{"formula": "Y2PdAg", "sg": "P4/mmm", "xc": "DFT-r2SCAN", "density of states within about 0.2 eV of the Fermi energy [states/eV per atom]": 0.723}